Calculated properties

Crystal, System, Functional, Remark, Result
Cl/α-cristobalite SiO2(101) at a coverage of 4.9 nm⁻², "etch step (*O)SiCl3 + HCl(g) → *OH + SiCl4(g) (HCl breaking the last Si-O back bond; once the site has reacted with 2 HCl), cell area 1.63 nm²", RPBE//r²SCAN+rVV10, not checked against measurements, "reactant adsorption energy (negative if bound) 0.06 eV; E(separated products) − E(separated reactants) -0.51 eV; reaction energy E_rxn (separated reactants to separated products, best of the sites sampled) -0.55 eV; ΔE (separated reactants → adsorbed products) -0.12 eV; energy required to desorb the volatile reaction product -0.39 eV"
(2×1)-reconstructed Ge(100) surface with each dimer atom capped by a single F, "etch step (*Ge)GeF3 + H2O(g) → *GeH + GeF3(OH)(g) (H2O breaking the last Ge-Ge back bond; once the site has reacted with 2 F2), cell area 1.28 nm²", HSE06-D3(BJ)//r²SCAN+rVV10 with a ωB97M-V cluster correction, not checked against measurements, reactant adsorption energy (negative if bound) -0.86 eV
(2×1)-reconstructed Si(100) surface with each dimer atom capped by a single H, "etch step (*Si)2(*SiH)SiH + H(g) → (*Si)2SiH2 + *SiH (H• breaking the Si-Si dimer bond; doped with P; P in place of a subsurface Si, two bonds from the site), cell area 1.18 nm²", RPBE//r²SCAN+rVV10, "not checked against measurements; a state is metallic, and so sensitive to the k-mesh; the radical is already chemically bound", reactant adsorption energy (negative if bound) -1.29 eV